DFT results

Q: What does transition-state theory on r²SCAN+rVV10 give for the reaction OctSH → C8H17S* + H* (by C-H scission; OctSH = 1-octanethiol) on clean molybdenum (110) surface (1.54 nm² periodic slab, gas held at 10 Pa) (remark: this method missed its lab check on sticking probabilities; with estimated vibrations)?
A: The base-10 logarithm of the Arrhenius A factor for reaction from the adsorbed precursor state in s⁻¹ at 250 °C is 13.0 and the log10 of the rate constant from the adsorbed state in s⁻¹ at 250 °C is 5.7.

Q: What does transition-state theory on r²SCAN+rVV10 give for the reaction HfCl4 → HfCl3* + Cl* on amorphous HfO2 with 6.7 OH per nm² (1.19 nm² cell, gas at 10 Pa) (remark: this method missed its lab check on sticking probabilities; one patch of a glass that a learned potential made)?
A: The base-10 logarithm of the Arrhenius A factor for reaction from the adsorbed precursor state in s⁻¹ at 250 °C is 12.1 and the log10 of the rate constant from the adsorbed state in s⁻¹ at 250 °C is 6.2.

Task: estimate the transition-state theory on r²SCAN+rVV10 result for the reaction O-[C4H12NSi]* + Ru(EtCp)2 → O-Ru(EtCp)* + [C4H12NSi]EtCp* (Ru(EtCp)2 = bis(ethylcyclopentadienyl)ruthenium) at a full inhibitor layer of bis(dimethylamino)dimethylsilane (bound by SiMe2(NMe2)2 + H* → SiC4H12N* + C2H7N; 2.0 per nm²) on amorphous TiO₂ surface bearing 4.1 OH groups per nm² (1.46 nm² periodic slab, gas held at 10 Pa) (remark: not checked against measurements; one patch of a glass that a learned potential made; with estimated vibrations).
Answer: base-10 logarithm of the Arrhenius A factor for reaction from the adsorbed precursor state in s⁻¹ at 250 °C 12.7 and log10 of the rate constant from the adsorbed state in s⁻¹ at 250 °C -20.4

Task: estimate the transition-state theory on r²SCAN+rVV10 result for the reaction [C5H4N]* + Mo(NtBu)2(NMe2)2 → NMe2* + [C5H4N]Mo(NtBu)2(NMe2)* (Mo(NtBu)2(NMe2)2 = bis(tert-butylimido)bis(dimethylamido)molybdenum) at a full inhibitor layer of pyridine (bound by pyridine → C5H4N* + ½ H2; 4.5 per nm²), less one molecule per cell, on bare TiN(100) (1.78 nm² cell, gas at 10 Pa) (remark: not checked against measurements; from a constrained structure, not a true saddle; with estimated vibrations).
Answer: base-10 logarithm of the Arrhenius A factor for reaction from the adsorbed precursor state in s⁻¹ at 250 °C 8.6 and log10 of the rate constant from the adsorbed state in s⁻¹ at 250 °C -29.5

Q: What does transition-state theory on r²SCAN+rVV10 give for the reaction CF3C2H4SH → C3H4F3S* + H* (by S-H scission, opening one of the surface's Si-O bonds) on amorphous SiO2 with 4.1 OH per nm² (1.45 nm² cell, gas at 10 Pa) (remark: this method missed its lab check on sticking probabilities; a lower path may exist; one patch of a glass that a learned potential made; the slab has a lower form; with estimated vibrations)?
A: The base-10 logarithm of the Arrhenius A factor for reaction from the adsorbed precursor state in s⁻¹ at 250 °C is 12.0 and the log10 of the rate constant from the adsorbed state in s⁻¹ at 250 °C is -2.5.

Task: estimate the transition-state theory on r²SCAN+rVV10 result for the reaction Hf(NMe2)4 → Hf(NMe2)3* + NMe2* (Hf(NMe2)4 = tetrakis(dimethylamido)hafnium) at a full inhibitor layer of aniline (bound by aniline + OH* → C6H6N* + H2O; 2.7 per nm²) on amorphous MoO3 with 4.1 OH per nm² (a model of molybdenum's native oxide) (1.46 nm² cell, gas at 10 Pa) (remark: not checked against measurements; a structure isn't fully relaxed; from a constrained structure, not a true saddle; one patch of a glass that a learned potential made; with estimated vibrations).
Answer: base-10 logarithm of the Arrhenius A factor for reaction from the adsorbed precursor state in s⁻¹ at 250 °C 11.2 and log10 of the rate constant from the adsorbed state in s⁻¹ at 250 °C 8.3

Task: estimate the transition-state theory on r²SCAN+rVV10 result for the reaction [C5H7O2]* + Ru(tmm)(CO)3 → [C5H7O2]Ru(tmm)(CO)2* + CO (Ru(tmm)(CO)3 = tricarbonyl(trimethylenemethane)ruthenium) at a full inhibitor layer of acetylacetone (enol) (bound by Hacac → C5H7O2* + ½ H2; 2.7 per nm²) on bare Co(0001) (1.47 nm² cell, gas at 10 Pa) (remark: not checked against measurements; an unconfirmed saddle; with estimated vibrations).
Answer: base-10 logarithm of the Arrhenius A factor for reaction from the adsorbed precursor state in s⁻¹ at 250 °C 12.5 and log10 of the rate constant from the adsorbed state in s⁻¹ at 250 °C -6.7

Q: What does transition-state theory on r²SCAN+rVV10 give for the reaction Mo(C6H6)2 → Mo(C6H6)* + C6H6* at a full inhibitor layer of acetic acid (bound by AcOH → C2H3O2* + ½ H2; 7.4 per nm²) on clean tungsten (110) surface (1.48 nm² periodic slab, gas held at 10 Pa) (remark: not checked against measurements; a surface atom is drawn up, over an unknown barrier; from a constrained structure, not a true saddle; includes a rearrangement of the surface; its electronic state is in doubt; the inhibitors move aside, over an unknown barrier; with estimated vibrations)?
A: The base-10 logarithm of the Arrhenius A factor for reaction from the adsorbed precursor state in s⁻¹ at 250 °C is 11.0 and the log10 of the rate constant from the adsorbed state in s⁻¹ at 250 °C is -80.6.

Q: What does transition-state theory on r²SCAN+rVV10 give for the reaction SiH3Cl → SiH3* + Cl* (opening one of the surface's Si-Si bonds) on Si(100)-(2×1), with one Cl on each dimer atom (1.18 nm² cell, gas at 10 Pa) (remark: this method missed its lab check on sticking probabilities; with estimated vibrations)?
A: The base-10 logarithm of the Arrhenius A factor for reaction from the adsorbed precursor state in s⁻¹ at 250 °C is 11.1 and the log10 of the rate constant from the adsorbed state in s⁻¹ at 250 °C is -17.0.

Q: What does transition-state theory on r²SCAN+rVV10 give for the reaction [C6H13S]* + Hf(NMe2)4 → NMe2* + [C6H13S]Hf(NMe2)3 (Hf(NMe2)4 = tetrakis(dimethylamido)hafnium) at a full inhibitor layer of hexanethiol (bound by HexSH → C6H13S* + ½ H2; 5.7 per nm²), less one molecule per cell, on clean ruthenium (0001) surface (1.57 nm² periodic slab, gas held at 10 Pa) (remark: not checked against measurements; from a constrained structure, not a true saddle; with estimated vibrations)?
A: The base-10 logarithm of the Arrhenius A factor for reaction from the adsorbed precursor state in s⁻¹ at 250 °C is 8.6 and the log10 of the rate constant from the adsorbed state in s⁻¹ at 250 °C is -33.9.

Task: estimate the transition-state theory on r²SCAN+rVV10 result for the reaction N-H* + MoO2Cl2 → N-MoO2Cl* + HCl at a full inhibitor layer of butyltrihydroxysilane (bound by Si(nBu)(OH)3 + NH2* → SiC4H11O3* + NH3; 3.4 per nm²) on a-Si₃N₄ with 4.3 NH₂/nm² and 4.3 NH/nm² (1.16 nm² periodic slab, gas held at 10 Pa) (remark: not checked against measurements; an unconfirmed saddle; its edge-sharing tetrahedra may be unusually reactive; one patch of a glass that a learned potential made; the slab has a lower form; with estimated vibrations).
Answer: base-10 logarithm of the Arrhenius A factor for reaction from the adsorbed precursor state in s⁻¹ at 400 °C 13.2 and log10 of the rate constant from the adsorbed state in s⁻¹ at 400 °C -3.5

Task: estimate the transition-state theory on r²SCAN+rVV10 result for the reaction O-H* + Hf(NMe2)4 → O-Hf(NMe2)3* + HNMe2 (Hf(NMe2)4 = tetrakis(dimethylamido)hafnium) at a full inhibitor layer of ethanol (bound by EtOH + OH* → C2H5O* + H2O; 5.4 per nm²) on amorphous Al2O3 with 7.2 OH per nm² (1.11 nm² cell, gas at 10 Pa) (remark: not checked against measurements; a surface atom is drawn up, over an unknown barrier; from a constrained structure, not a true saddle; one patch of a glass that a learned potential made; the slab has a lower form; the top may be a constrained point on the way into the layer; with estimated vibrations).
Answer: base-10 logarithm of the Arrhenius A factor for reaction from the adsorbed precursor state in s⁻¹ at 250 °C 9.9 and log10 of the rate constant from the adsorbed state in s⁻¹ at 250 °C -3.5

Q: What does transition-state theory on r²SCAN+rVV10 give for the reaction N-H* + Ru(PhEt)(Et-chd) → N-Ru(PhEt)(Et-chd·H)* (Ru(PhEt)(Et-chd) = (1-ethyl-1,4-cyclohexadiene)(ethylbenzene)ruthenium) on AlN(0001), with NH2 on three in four of the top Al atoms and NH3 on the rest (1.00 nm² cell, gas at 10 Pa) (remark: this method missed its lab check on sticking probabilities; a lower path may exist; crowded by its periodic images; the polar slab has an unscreened field; with estimated vibrations)?
A: The base-10 logarithm of the Arrhenius A factor for reaction from the adsorbed precursor state in s⁻¹ at 250 °C is 10.5 and the log10 of the rate constant from the adsorbed state in s⁻¹ at 250 °C is -15.8.

Task: estimate the transition-state theory on r²SCAN+rVV10 result for the reaction Hf(NMe2)4 → Hf(NMe2)3* + NMe2* (Hf(NMe2)4 = tetrakis(dimethylamido)hafnium) at a full inhibitor layer of butylamine (bound by BuNH2 → C4H10N* + ½ H2; 6.1 per nm²) on clean copper (111) surface (1.48 nm² periodic slab, gas held at 10 Pa) (remark: not checked against measurements; a surface atom is drawn up, over an unknown barrier; from a constrained structure, not a true saddle; its electronic state is in doubt; with estimated vibrations).
Answer: base-10 logarithm of the Arrhenius A factor for reaction from the adsorbed precursor state in s⁻¹ at 250 °C 9.9 and log10 of the rate constant from the adsorbed state in s⁻¹ at 250 °C -28.9

Task: estimate the transition-state theory on r²SCAN+rVV10 result for the reaction [C4H9S]* + Ru(tmm)(CO)3 → [C4H9S]Ru(tmm)(CO)2* + CO (Ru(tmm)(CO)3 = tricarbonyl(trimethylenemethane)ruthenium) at a full inhibitor layer of butanethiol (bound by BuSH → C4H9S* + H*; 5.1 per nm²) on bare C54-TiSi2(001) (1.57 nm² cell, gas at 10 Pa) (remark: not checked against measurements; a structure isn't fully relaxed; from a constrained structure, not a true saddle; the slab has a lower form; with estimated vibrations).
Answer: base-10 logarithm of the Arrhenius A factor for reaction from the adsorbed precursor state in s⁻¹ at 250 °C 11.4 and log10 of the rate constant from the adsorbed state in s⁻¹ at 250 °C -33.4

Q: What does transition-state theory on r²SCAN+rVV10 give for the reaction [C2H3O2]* + HfCl4 → Cl* + [C2H3O2]HfCl3* at a full inhibitor layer of acetic acid (bound by AcOH + OH* → C2H3O2* + H2O; 3.9 per nm²), less one molecule per cell, on amorphous Ta₂O₅ surface bearing 4.7 OH groups per nm² (1.27 nm² periodic slab, gas held at 10 Pa) (remark: not checked against measurements; from a constrained structure, not a true saddle; one patch of a glass that a learned potential made; the slab has a lower form; with estimated vibrations)?
A: The base-10 logarithm of the Arrhenius A factor for reaction from the adsorbed precursor state in s⁻¹ at 250 °C is 13.1 and the log10 of the rate constant from the adsorbed state in s⁻¹ at 250 °C is 11.1.

Task: estimate the transition-state theory on r²SCAN+rVV10 result for the reaction [C5H7O2]* + MoO2Cl2 → Cl* + [C5H7O2]MoO2Cl* at a full inhibitor layer of acetylacetone (enol) (bound by Hacac + OH* → C5H7O2* + H2O; 3.0 per nm²) on hydroxylated monoclinic ZrO2(-111), with 4.5 bridging OH per nm² (1.33 nm² cell, gas at 10 Pa) (remark: not checked against measurements; an unconfirmed saddle; with estimated vibrations).
Answer: base-10 logarithm of the Arrhenius A factor for reaction from the adsorbed precursor state in s⁻¹ at 400 °C 13.2 and log10 of the rate constant from the adsorbed state in s⁻¹ at 400 °C 5.2